Calculated properties

* tetragonal Co-Ni-In compound CoNi5In2 (space group I4/mmm): RPA@PBEsol (remark: doubtful: it includes the strain energy of another functional's geometry) ΔH_f 0.0 eV/atom
* triclinic CuGeF6 (space group P-1), neutral V_Cu defect, 32-atom supercell, referenced to the pure elements: DFT-PBEsol formation enthalpy 4.4 eV
* monoclinic Cd5STe4 (space group Cm), (010) slab, 9.0 Å slab: DFT (LDA) IP 5.6 eV
* tetragonal Y-Au-Ag compound Y3Au2Ag (space group P4/mmm), neutral V_Y defect (14-fold site), 24-atom supercell, referenced to the pure elements: DFT-PBEsol formation enthalpy 2.5 eV
* orthorhombic Zr-Ti-Nb-Bi compound Zr4Ti2NbBi (space group Amm2): vdW-DF3-opt2 ΔH_f 0.0 eV/atom
* tetragonal MgIn2Se4 (magnesium indium selenide) (space group P-42m), neutral O_i defect, 28-atom supercell, referenced to the pure elements: DFT-HSE06 (remark: doubtful: it includes the strain energy of another functional's geometry) formation enthalpy -0.4 eV
* Nb8Ni (space group I4/mmm), (100) surface, 14.3 Å film: HISS (remark: doubtful: it includes the strain energy of another functional's geometry) γ_surf 2.8 J/m^2
* orthorhombic vanadium nickel phosphide V4Ni2P3 (space group Amm2), (010) slab, 5.2 Å slab: DFT-PBEsol γ_surf 2.4 J/m^2
* CdZn2S2Te (space group Imm2): DFT-PBEsol calculated width of the largest electronic gap close to E_F 0.559 eV, calculated occupied-unoccupied gap 0.559 eV
* tetragonal vanadium cobalt silicide VCo3Si5 (space group I-4m2): v2-sregTM average DOS within approximately ±0.4 eV of the Fermi level 0.368 states/eV per atom
* monoclinic vanadium chromium sulfide V2CrS6 (space group C2/m), two-dimensional (2D) nanosheet, 1-layer-thick film: rVV10 cleavage energy 0.4 J/m^2
* rhombohedral HgSiO3 (space group R-3c): DFT-PBEsol (remark: doubtful) direction-averaged optical dielectric constant 5.384, orientationally averaged refractive index in the long-wavelength limit 2.320
* rhombohedral Fe-Co-Ni compound FeCo2Ni2 (space group R-3m), (10-11) slab, 4.2 Å slab: DFT-PBEsol net magnetic moment μ 1.5 μB per atom
* CdZn2S2Se (space group P63mc), (10-10) surface, 3.4 Å film: DFT-PBEsol CBM depth below vacuum 3.5 eV
* monoclinic Pt-Pd-Bi compound Pt2Pd8Bi (space group C2/m), (100) slab, 13.8 Å slab: DFT-HSE06 average DOS within approximately ±0.2 eV of the Fermi level 0.624 states/eV per atom
* tetragonal cerium iridium germanide CeIr2Ge2 (space group P4/nmm), (100) slab, 8.4 Å slab: DFT-r2SCAN (remark: doubtful: it includes the strain energy of another functional's geometry) γ_surf 1.5 J/m^2
* rhombohedral AlScYLaO6 (space group R3): vdW-DF-cx average volume per atom 12 Å^3/atom
* Ti-Cu compound TiCu2, slab cut parallel to the (10-10) plane, t ≈ 7 Å, outermost Cu atoms replaced with Ir: DFT-PBEsol mean nearest-neighbour (NN) spacing 2.460 Å, height difference Δz between the highest and lowest atoms 6.101 Å, nearest-neighbor distance between a substituted site and the rest of the film 2.507 Å
* tetragonal magnesium copper gallium selenide Mg2CuGaSe4 (space group I-42m), Cl_Se defect, 1 out of 20: DFT-r2SCAN substitutional energy 0.4 eV
* monoclinic Ba2N2F (space group C2/c), (010) slab, 8.2 Å slab: DFT-r2SCAN CBM depth below vacuum 0.9 eV
* trigonal Mn6CN2 (space group P-31m), neutral H_i defect, 27-atom supercell, referenced to the pure elements: WC (remark: doubtful: it includes the strain energy of another functional's geometry) formation enthalpy -0.2 eV
* monoclinic Pd-Au-Ag compound Pd6Au2Ag (space group C2/m), (100) slab, 8.4 Å slab: TM (remark: doubtful: it includes the strain energy of another functional's geometry) γ_surf 2.0 J/m^2
* beta-zinc molybdenum oxide, Hg_Zn defect, 1 out of 4: DFT (LDA) (remark: doubtful: it includes the strain energy of another functional's geometry) substitutional energy 3.0 eV
* hexagonal TiS (titanium(II) sulfide) (space group P-6m2), vanadium substitutional on titanium, 1 out of 18: DFT-r2SCAN average DOS within approximately ±0.4 eV of the Fermi level 0.314 states/eV per atom